Calculations on MgPb2I6 (C2/m) (under uniaxial strain of +1.5% in the [010] direction) with optB88-vdW yield an atomic volume of 41.5 Å³/atom. Calculations on Sc3Al3N2O6 (C2/m) with PBEsol yield an atomic volume of 10.7 Å³/atom. With PET-OMat-S (machine-learned potential), we obtain for Ti8Fe2ZnCd (I4/mmm) (under uniaxial strain of +1.5% in the [001] direction) an atomic volume of 15.9 Å³/atom. With r2SCAN+D3(BJ)-ATM, we obtain for Mg2Sc2N2SO (I4/mmm) an atomic volume of 12.2 Å³/atom.